1. film of tetragonal Ga₂AsP(100) [zincblende (110)] on cubic CuBr(110): r2SCAN+rVV10 with HSE06 band edges (remark: not checked against measurements) valence offset (film less substrate) 0.46 eV, conduction offset (film less substrate) 0.03 eV
2. film of rhombohedral BaB₂O₄(11-20) on cubic PbSe(111): r2SCAN+rVV10 with HSE06 band edges valence offset (film less substrate) -3.45 eV
3. film of cubic PbS(111) on hexagonal CdS(0001)A: r2SCAN+rVV10 with dielectric-dependent hybrid r2SCAN band edges (remark: this method missed its lab check) valence offset (film less substrate) 1.95 eV, conduction offset (film less substrate) -0.25 eV
4. film of tetragonal ZnGa₂Te₄(100) on tetragonal InGaAs₂(001) [zincblende (100)]: r2SCAN+rVV10 with HSE06 band edges valence offset (film less substrate) -1.46 eV, conduction offset (film less substrate) -0.48 eV
5. film of tetragonal Si₃Ge(112) [diamond structure (110)] on tetragonal Ga₂AsP(100) [zincblende (110)], coincidence cell 2: r2SCAN+rVV10 with dielectric-dependent hybrid r2SCAN band edges (remark: not checked against measurements) valence offset (film less substrate) 0.33 eV, conduction offset (film less substrate) -0.71 eV
6. Fm-3m Li3Sb(111) on I4122 CdAs2(100): r2SCAN+rVV10 with HSE06 band edges valence offset (film less substrate) 0.67 eV, conduction offset (film less substrate) 0.79 eV
7. P21/m V2O5(001) on R-3 CrI3(0001): r2SCAN+rVV10 with HSE06 band edges valence offset (film less substrate) -2.47 eV, conduction offset (film less substrate) -1.11 eV
8. film of monoclinic La₂SiO₅(010) on cubic InSb(110): r2SCAN+rVV10 with HSE06 band edges valence offset (film less substrate) -3.63 eV, conduction offset (film less substrate) 2.52 eV
9. P-4m2 AlInAs2(112) [zincblende (110)] on P-4m2 InGaAs2(100) [zincblende (110)], fit 4: r2SCAN+rVV10 with dielectric-dependent hybrid r2SCAN band edges (remark: not checked against measurements) valence offset (film less substrate) -0.33 eV, conduction offset (film less substrate) 0.67 eV
10. F-43m CuI(110) on I-42d CdSnAs2(110): r2SCAN+rVV10 with dielectric-dependent hybrid r2SCAN band edges (remark: not checked against measurements) valence offset (film less substrate) -0.42 eV, conduction offset (film less substrate) 2.33 eV
11. film of cubic InAs(110) on tetragonal AgInS₂(101): r2SCAN+rVV10 with HSE06 band edges valence offset (film less substrate) 0.70 eV, conduction offset (film less substrate) -0.46 eV
12. film of cubic CdS(110) on tetragonal CuInSe₂(110): r2SCAN+rVV10 with HSE06 band edges valence offset (film less substrate) -1.12 eV [experiment: the interface of CdS with CuInSe2: valence band offset 0.8 eV (in size, core-level XPS)]
13. I4/mmm Ba2ZrO4(001) on R-3m RbHoS2(0001): r2SCAN+rVV10 with HSE06 band edges (remark: 4f levels left out) valence offset (film less substrate) -2.20 eV, conduction offset (film less substrate) -0.74 eV
14. Cmc21 Zn2PN3(100) on Pmc21 AlGaN2(100) [wurtzite (11-20)]: r2SCAN+rVV10 with HSE06 band edges valence offset (film less substrate) -0.12 eV, conduction offset (film less substrate) -0.30 eV
15. film of orthorhombic As₂O₅(100) on orthorhombic BiInO₃(110): r2SCAN+rVV10 with HSE06 band edges valence offset (film less substrate) -0.42 eV
16. film of cubic NbRuSb(100) on tetragonal SrS₂(001): r2SCAN+rVV10 with HSE06 band edges valence offset (film less substrate) -0.16 eV, conduction offset (film less substrate) -1.54 eV
17. film of cubic InP(110) on tetragonal AgInS₂(110), coincidence cell 2: r2SCAN+rVV10 with HSE06 band edges (remark: not checked against measurements) valence offset (film less substrate) 0.44 eV, conduction offset (film less substrate) 0.37 eV
18. film of cubic BN(110) on cubic YPtSb(110): r2SCAN+rVV10 with HSE06 band edges valence offset (film less substrate) -3.37 eV, conduction offset (film less substrate) 1.78 eV
19. film of tetragonal AgGaTe₂(103) on tetragonal AgAlTe₂(103), coincidence cell 3: HSE06 (remark: not checked against measurements) valence offset (film less substrate) 0.27 eV, conduction offset (film less substrate) -0.62 eV
20. Fd-3m Ge(110) on Pn-3m SiC2N4(110): r2SCAN+rVV10 with HSE06 band edges valence offset (film less substrate) 2.49 eV, conduction offset (film less substrate) -2.40 eV
21. F-43m SiC(110) on Im-3 CoSb3(110): r2SCAN+rVV10 with HSE06 band edges valence offset (film less substrate) -1.78 eV, conduction offset (film less substrate) -0.35 eV
22. film of cubic Rb₂S(110) on tetragonal BaO₂(001): r2SCAN+rVV10 with HSE06 band edges valence offset (film less substrate) 1.08 eV, conduction offset (film less substrate) 0.18 eV
23. P63/mmc MoS2(0001) on Aem2 Bi2TeO5(100): r2SCAN+rVV10 with HSE06 band edges valence offset (film less substrate) 0.41 eV, conduction offset (film less substrate) -1.23 eV
24. film of cubic BaSe(100) on rhombohedral YOF(0001): r2SCAN+rVV10 with HSE06 band edges valence offset (film less substrate) 2.86 eV, conduction offset (film less substrate) -1.13 eV
25. film of hexagonal WSe₂(0001) on triclinic Ca₂V₂O₇(001): r2SCAN+rVV10 with HSE06 band edges valence offset (film less substrate) 2.68 eV, conduction offset (film less substrate) -0.41 eV
26. film of cubic Rb₂O(110) on tetragonal Ga₂AsP(100) [zincblende (110)]: r2SCAN+rVV10 with HSE06 band edges valence offset (film less substrate) 0.43 eV, conduction offset (film less substrate) 1.41 eV
27. P-4m2 AlGaAs2(001) [zincblende (100)] on F-43m ZnSe(100), fit 2: r2SCAN+rVV10 with HSE06 band edges (remark: not checked against measurements) valence offset (film less substrate) 0.44 eV, conduction offset (film less substrate) -0.15 eV
28. Cmc21 Zn2PN3(100) on Pnma GdGaO3(110): r2SCAN+rVV10 with HSE06 band edges (remark: 4f levels left out) valence offset (film less substrate) 2.89 eV, conduction offset (film less substrate) 1.28 eV
29. film of rhombohedral MnTiO₃(0001) on monoclinic ZnSiO₃(100): r2SCAN+rVV10 with HSE06 band edges valence offset (film less substrate) 1.58 eV, conduction offset (film less substrate) -0.61 eV
30. film of tetragonal SnO₂(100) on orthorhombic RuP₂(010): r2SCAN+rVV10 with HSE06 band edges valence offset (film less substrate) -1.96 eV, conduction offset (film less substrate) -0.15 eV
31. film of tetragonal KN₃(100) on tetragonal TlInTe₂(110): r2SCAN+rVV10 with HSE06 band edges valence offset (film less substrate) -1.92 eV, conduction offset (film less substrate) 2.69 eV
32. film of cubic Ge(111) on tetragonal AgAlSe₂(110): r2SCAN+rVV10 with HSE06 band edges valence offset (film less substrate) 1.32 eV, conduction offset (film less substrate) -0.32 eV